First-principles data

Within MACE-MPA-0+D3(BJ) (machine-learned potential), the (110) surface of β-Y2Si2O7 in C2/m (16.3 Å film) is found to have an E$_{surf}$ of 1.2 J/m2.
the WIrO$_4$ (010) surface in Cmmm (slab thickness = 10.1 Å) was studied in PBE, where its E$_{surf}$ equals 0.9 J/m2.
Within PBEsol, the PdNiSi$_2$ (100) surface in Pmn2$_1$ (slab thickness = 8.5 Å) is found to have an E$_{surf}$ of 1.8 J/m2.
Within PET-OMAD-S (machine-learned potential), the GaAl$_2$N$_3$ (11-20) surface in P-3m1 (slab thickness = 5.8 Å) is found to have an E$_{surf}$ of 2.6 J/m2.
the InAlS$_3$ (11-20) surface in R3c (slab thickness = 12.6 Å) was studied in PBEsol, where its E$_{surf}$ equals 0.6 J/m2.
The (110) surface of zinc-blende AlP in F-43m (17.4 Å film) was studied in SCAN (remark: doubtful: it includes the strain energy of another functional's geometry), where its E$_{surf}$ equals 1.1 J/m2.
Within EAM (force field), the (101) surface of Cu2Al3 in I4/mmm (5.4 Å film) is found to have an E$_{surf}$ of 1.4 J/m2.
the fluorite-type NiSi$_2$ (111) surface (slab thickness = 18.7 Å) was studied in PBE (remark: doubtful: it includes the strain energy of another functional's geometry), where its E$_{surf}$ equals 1.0 J/m2.
the MnP-type RhGe (001) surface (slab thickness = 6.5 Å) was studied in PET-OMat-S (machine-learned potential), where its E$_{surf}$ equals 1.4 J/m2.
Experimentally, V (bcc, Im-3m) has a mean surface energy of 2.5 J/m². Within PBE, the V (311) surface in Im-3m (slab thickness = 6.8 Å) is found to have an E$_{surf}$ of 2.7 J/m2.
Within r2SCAN, the (001) surface of rock-salt ZrN in Fm-3m (6.8 Å film) is found to have an E$_{surf}$ of 1.5 J/m2.
Within r2SCAN, the HfMoCN (11-20) surface in P3m1 (slab thickness = 7.5 Å) (remark: doubtful: it includes the strain energy of another functional's geometry) is found to have an E$_{surf}$ of 2.7 J/m2.
The (11-20) surface of MgZnO2 in R-3m (4.6 Å film) was studied in LDA (remark: doubtful: it includes the strain energy of another functional's geometry), where its E$_{surf}$ equals 2.3 J/m2.
Experiment gives ZrO2 (monoclinic, P21/c) a mean surface energy of 2.9 J/m² (surface enthalpy, hydrated surface, averaged over facets, calorimetry on nanoparticles). the monoclinic ZrO$_2$ (001) surface in P2$_1$/c (slab thickness = 5.2 Å) was studied in PBE (remark: doubtful: it includes the strain energy of another functional's geometry), where its E$_{surf}$ equals 1.0 J/m2.
Within r²SCAN+D3(BJ), the Te (0001) surface in P3$_1$21 (slab thickness = 11.9 Å) (remark: doubtful: it includes the strain energy of another functional's geometry) is found to have an E$_{surf}$ of 0.6 J/m2.
the Zn$_2$SSe (11-20) surface in R3m (slab thickness = 3.9 Å) was studied in PBEsol, where its E$_{surf}$ equals 0.4 J/m2.
Within PBE, the Nb$_3$Co$_8$ (100) surface in C2/m (slab thickness = 12.0 Å) is found to have an E$_{surf}$ of 2.6 J/m2.
Within SevenNet-0 (machine-learned potential), the MgLu$_2$Ga (110) surface in Fm-3m (slab thickness = 5.0 Å) is found to have an E$_{surf}$ of 0.8 J/m2.
Within r2SCAN, the ScIn$_2$AlN$_4$ (010) surface in Cm (slab thickness = 5.1 Å) is found to have an E$_{surf}$ of 1.7 J/m2.
the CoNiAl$_2$ (110) surface in P4/mmm (slab thickness = 8.2 Å) was studied in LDA (remark: doubtful: it includes the strain energy of another functional's geometry), where its E$_{surf}$ equals 2.1 J/m2.
Within PET-MAD-S 1.6 (machine-learned potential), the TiTaSiGe (010) surface in Cm (slab thickness = 7.1 Å) is found to have an E$_{surf}$ of 1.8 J/m2.
the B19 MoPt (100) surface (slab thickness = 9.0 Å) was studied in PBEsol (remark: doubtful: it includes the strain energy of another functional's geometry), where its E$_{surf}$ equals 2.8 J/m2.
the β-FeB (001) surface in Pnma (slab thickness = 4.0 Å) was studied in r2SCAN (remark: doubtful: it includes the strain energy of another functional's geometry), where its E$_{surf}$ equals 2.4 J/m2.
The (110) surface of Pb2SSe in P4mm (18.4 Å film) was studied in vdW-DF-cx (remark: doubtful: it includes the strain energy of another functional's geometry), where its E$_{surf}$ equals 0.4 J/m2.